Simulation summary

| Formula | System | Functional | Remark | Result |
|---|---|---|---|---|
| gas-phase oxidative addition Cu(hfac) + Si2H6 → Cu(SiH3)2(hfac) | hfac: hexafluoroacetylacetonate | transition-state theory with Eckart tunneling on ωB97M-V//ωB97X-D3(BJ) | this method missed its lab check on rates; in ωB97M-V at 300 °C it's limited by collisions, so only an upper bound; overstated, as the saddle lies below the reactants; may be far slower at low pressure | log10 of the reaction probability per collision (100 °C, high-pressure limit) 0.0; log10 of the reaction probability per collision (200 °C, high-pressure limit) 0.0; log10 of the reaction probability per collision (300 °C, high-pressure limit) 0.0; log10 of the reaction probability per collision (400 °C, high-pressure limit) -0.1 |
| H + TaI5 → HI + TaI4 (abstraction, gas phase) | - | transition-state theory with Eckart tunneling on ωB97M-V//ωB97X-D3(BJ) | not checked against measurements; strong spin-orbit coupling is left out | log10 of the reaction probability per collision (100 °C, high-pressure limit) -2.0; log10 of the reaction probability per collision (200 °C, high-pressure limit) -1.8; log10 of the reaction probability per collision (300 °C, high-pressure limit) -1.7; log10 of the reaction probability per collision (400 °C, high-pressure limit) -1.6 |
| bare W(110) | reaction MoO2Cl2 → MoO2Cl* + Cl* at a full inhibitor layer of bis(dimethylamino)dimethylsilane (bound by SiMe2(NMe2)2 → SiC4H12N* + C2H6N*; 1.3 per nm²), 1.48 nm² cell, gas at 10 Pa | transition-state theory on r2SCAN+rVV10 | not checked against measurements; an upper limit; with estimated vibrations | log10 of the reaction probability per collision (400 °C) 0.0 |
| the gas-phase insertion MoO2Br2 + SiF2 → MoO2(SiBrF2)Br | - | transition-state theory with Eckart tunneling on ωB97M-V//ωB97X-D3(BJ) | this method missed its lab check on rates; a lower saddle may exist; part of the path wasn't followed, so the barrier may be higher; may be far slower at low pressure | log10 of the reaction probability per collision (100 °C, high-pressure limit) -5.9; log10 of the reaction probability per collision (200 °C, high-pressure limit) -5.8; log10 of the reaction probability per collision (300 °C, high-pressure limit) -5.6; log10 of the reaction probability per collision (400 °C, high-pressure limit) -5.6 |